Compound  Functional  Remark  Result
Pm-3n W(110) on Pnma ScAlO3(100)  r2SCAN+rVV10  this method failed a lab check: work of separation  work of separation per unit area 2.63 J m⁻²
Pm-3m YMg(100) on I4/mcm CuAl2(101)  r2SCAN+rVV10  -  work of separation per unit area 2.57 J m⁻²; shortest nearest-neighbour distance across the interface 2.67 Å; contact potential difference V<sub>CPD</sub> -1.65 eV
SrPd<sub>5</sub>(10-10) (P6/mmm)/IrO<sub>2</sub>(101) (P4<sub>2</sub>/mnm)  r2SCAN+rVV10  -  work of separation per unit area 2.48 J m⁻²; shortest nearest-neighbour distance across the interface 2.30 Å; contact potential difference V<sub>CPD</sub> -2.46 eV
Ti<sub>3</sub>Se<sub>4</sub>(10-10) (P6<sub>3</sub>/m)/Ti<sub>6</sub>O(10-10) (P-31c)  r2SCAN+rVV10  -  work of separation per unit area 2.60 J m⁻²; shortest nearest-neighbour distance across the interface 2.13 Å; contact potential difference V<sub>CPD</sub> 0.79 eV
P-4m2 AlInAs2(112) [zincblende (110)] on P-4m2 AlInP2(100) [zincblende (110)], fit 3  r2SCAN+rVV10  -  work of separation per unit interface area 1.94 J m⁻²; smallest atom-to-atom distance between the two slabs 2.37 Å; interfacial dipole step Δ<sub>dip</sub> -0.18 eV
AgInS<sub>2</sub>(110) (I-42d)/Pb<sub>2</sub>O<sub>3</sub>(10-1) (P2<sub>1</sub>/c)  r2SCAN+rVV10  -  work of separation per unit area 0.88 J m⁻²; shortest nearest-neighbour distance across the interface 1.61 Å; interface dipole (ID) 0.22 eV
RuSb<sub>2</sub>(010) (Pnnm)/BaAu<sub>2</sub>P<sub>4</sub>(011) (Fddd)  r2SCAN+rVV10  -  work of separation per unit area 1.39 J m⁻²; shortest nearest-neighbour distance across the interface 2.37 Å; interface dipole (ID) 0.18 eV
Ti<sub>2</sub>O(01-11) (P-3m1)/ScGe(010) (Cmcm)  r2SCAN+rVV10  -  work of separation per unit area 2.25 J m⁻²; shortest nearest-neighbour distance across the interface 2.37 Å; contact potential difference V<sub>CPD</sub> 0.73 eV
Ga<sub>2</sub>AsP(001) (P-4m2) [zincblende (100)]/AlNbO<sub>4</sub>(001) (C2/m)  r2SCAN+rVV10  -  work of separation per unit area 0.56 J m⁻²; shortest nearest-neighbour distance across the interface 1.98 Å; interface dipole (ID) 0.78 eV
Fm-3m NdN(100) on P2/c Lu2WO6(101)  r2SCAN+rVV10  -  work of separation per unit area 1.58 J m⁻²; shortest nearest-neighbour distance across the interface 1.94 Å; interface dipole (ID) -1.82 eV
I-42d AgGaS2(101) on I-42d ZnSnP2(100)  r2SCAN+rVV10  -  work of separation per unit area 0.69 J m⁻²; shortest nearest-neighbour distance across the interface 2.12 Å; interface dipole (ID) 0.29 eV
ZrTe<sub>3</sub>(001) (P2<sub>1</sub>/m)/AlF<sub>3</sub>(11-20) (R-3c)  r2SCAN+rVV10  this method failed a lab check: work of separation  work of separation per unit area 0.23 J m⁻²
Cu(111)/Na<sub>2</sub>O(111) interface  r2SCAN+rVV10  this method failed a lab check: a work of adhesion's change between two substrates  interface separation energy 0.59 J m⁻²; adhesion work (no more than twice the surface energy of the metal) 0.59 J m⁻²; contact angle (CA) 133 degrees
TaC(100) (Fm-3m)/TaB<sub>2</sub>(10-12) (P6/mmm)  r2SCAN+rVV10  -  work of separation per unit area 3.52 J m⁻²; shortest nearest-neighbour distance across the interface 2.13 Å; contact potential difference V<sub>CPD</sub> -0.50 eV
RbErS<sub>2</sub>(0001) (R-3m)/SrMoO<sub>4</sub>(112) (I4<sub>1</sub>/a)  r2SCAN+rVV10  -  work of separation per unit area 0.26 J m⁻²; shortest nearest-neighbour distance across the interface 2.97 Å; interface dipole (ID) -1.91 eV
TaRu(110) (P4/mmm)/Ag<sub>2</sub>ZnSiO<sub>4</sub>(010) (Pc)  r2SCAN+rVV10  this method failed a lab check: work of separation  work of separation per unit area 3.07 J m⁻²
Pm-3m BaSnO3(100) on F-43m CdSe(110)  r2SCAN+rVV10  -  work of separation per unit area 1.00 J m⁻²; shortest nearest-neighbour distance across the interface 2.28 Å; interface dipole (ID) -1.10 eV
Pnnm Zr2Se(100) on I41/a SrZnF4(112)  r2SCAN+rVV10  this method failed a lab check: work of separation  work of separation per unit area 1.08 J m⁻²
Fm-3m Pt(100) on Fm-3m NdTe(100)  r2SCAN+rVV10  -  work of separation per unit area 3.10 J m⁻²; shortest nearest-neighbour distance across the interface 2.60 Å; contact potential difference V<sub>CPD</sub> 2.74 eV
CuAu(101)/MoO<sub>3</sub>(100) interface  r2SCAN+rVV10  this method failed a lab check: a work of adhesion's change between two substrates  interface separation energy 0.60 J m⁻²; adhesion work (no more than twice the surface energy of the metal) 0.60 J m⁻²; contact angle (CA) 125 degrees
Fm-3m TmN(100) on P42/mnm SnO2(100)  r2SCAN+rVV10  -  work of separation per unit area 0.96 J m⁻²; shortest nearest-neighbour distance across the interface 2.36 Å; interface dipole (ID) -2.11 eV
BaTe<sub>2</sub>(101) (I4/mcm)/Ba<sub>2</sub>ZnO<sub>3</sub>(001) (C2/c)  r2SCAN+rVV10  -  work of separation per unit area 0.81 J m⁻²; shortest nearest-neighbour distance across the interface 2.13 Å; interface dipole (ID) 1.46 eV
Ca<sub>2</sub>Ge(011) (Pnma)/LaAlO<sub>3</sub>(110) (Pm-3m)  r2SCAN+rVV10  -  work of separation per unit area 1.09 J m⁻²; shortest nearest-neighbour distance across the interface 2.34 Å; interface dipole (ID) -0.21 eV
Nb(110)/TaN-terminated ε-TaN-type TaN(11−21) interface  r2SCAN+rVV10  this method failed its lab check  interface separation energy 3.93 J m⁻²; adhesion work (no more than twice the surface energy of the metal) 3.93 J m⁻²; contact angle (CA) 54 degrees
LaPt<sub>2</sub>(111) (Fd-3m)/Pt(111) (Fm-3m)  r2SCAN+rVV10  -  work of separation per unit area 4.16 J m⁻²; shortest nearest-neighbour distance across the interface 2.57 Å; contact potential difference V<sub>CPD</sub> -2.40 eV
Fm-3m Au(111) on P63/mcm Hf5Si3(0001)  r2SCAN+rVV10  -  work of separation per unit area 4.02 J m⁻²; shortest nearest-neighbour distance across the interface 2.47 Å; contact potential difference V<sub>CPD</sub> 2.09 eV
BaSnO<sub>3</sub>(100) (Pm-3m)/As<sub>2</sub>Se<sub>3</sub>(010) (P2<sub>1</sub>/c)  r2SCAN+rVV10  -  work of separation per unit area 0.54 J m⁻²; shortest nearest-neighbour distance across the interface 2.75 Å; interface dipole (ID) 0.32 eV
Sr<sub>3</sub>As<sub>4</sub>(010) (Fdd2)/CsPbCl<sub>3</sub>(110) (Pm-3m)  r2SCAN+rVV10  -  work of separation per unit area 0.84 J m⁻²; shortest nearest-neighbour distance across the interface 2.78 Å; interface dipole (ID) -1.08 eV
HfTe<sub>3</sub>(001) (P2<sub>1</sub>/m)/WO<sub>3</sub>(001) (P4/nmm)  r2SCAN+rVV10  this method failed a lab check: work of separation  work of separation per unit area 0.32 J m⁻²
Pm-3m HoMg(110) on P-3m1 Ge2Sb2Te5(0001)  r2SCAN+rVV10  this method failed a lab check: work of separation  work of separation per unit area 1.69 J m⁻²
tetragonal Cu2WS4(001) on top of tetragonal Cu2ZnGeS4(001)  r2SCAN+rVV10  -  work of separation per unit area 0.69 J m⁻²; shortest nearest-neighbour distance across the interface 2.30 Å; interface dipole (ID) -0.65 eV
Ti(0001)/BaF<sub>2</sub>(110) interface  r2SCAN+rVV10  this method failed a lab check: a work of adhesion's change between two substrates  interface separation energy 0.88 J m⁻²; adhesion work (no more than twice the surface energy of the metal) 0.88 J m⁻²; contact angle (CA) 129 degrees